DFT results

formula; system; method; remark; activation energy E_a (reference: reactants adsorbed separately) [eV]
MoO2Br2* + B* → MoO2Br* + BBr* step on the (110) surface of Mo; -; r2SCAN+rVV10//rev-vdW-DF2; the same calculation in rev-vdW-DF2 missed its lab check; 1.10
the reaction Ir(acac)3* + O* → Ir(CH3C(O)CC(CH3)O)(acac)2* + OH* on Ir(111); acac: acetylacetonate; RPBE//rev-vdW-DF2; the barrier may be far too high, as the path may not begin at the reactant's lowest pose; 1.17